Simulation summary

* β-Si3N4 (10-10) surface without adsorbates, surface N atom (bonded to 3 Si; 2.0 Å below the adsorbate-free surface's top heavy atom) beside reacted GaMe3 (split into CH3Ga (on N) and 2 × CH3 (on Si)), areal coverage of 0.76 per square nanometer: PBEsol ΔSCF on r2SCAN+rVV10 geometries (remark: its lab check passed, but had no case like this; other products may be lower) N 1s BE (vs. E_vac of the adsorbate-free surface, one-point calibration to experiment) 403.51 eV, N 1s binding energy shift relative to the substrate peak -0.15 eV